DFT results

Compound  Symmetry  System  Method  Remark  Result
RuIr₂  I4/mmm  -  MS0  -  density of electronic states g(E) within roughly 0.2 eV on either side of the Fermi level 0.763 states/eV per atom; average band velocity magnitude at EF 6.978 10⁵ m/s
NaYAs₂O₇  C2  -2% [100] uniaxial strain  r2SCAN+D3(BJ)-ATM  -  direction-averaged optical dielectric constant 2.906; static refractive index n(0) averaged over directions 1.705
BaCa  P6₃/mmc  using the BaSr cell parameters  DFT-PBEsol  doubtful  bulk resistivity at room temperature 64.8 uOhm cm
MoGeO₂  R3̄m  -  DFT-HSE06  -  elastic tensor component C33 426.4 GPa; elastic tensor component C44 57.15 GPa; Voigt-Reuss-Hill Poisson ratio ν_VRH 0.265; longitudinal wave velocity of the polycrystalline aggregate 6.288 km/s; transverse elastic wave velocity in the polycrystal 3.558 km/s; Debye temperature (elastic) 520.4 K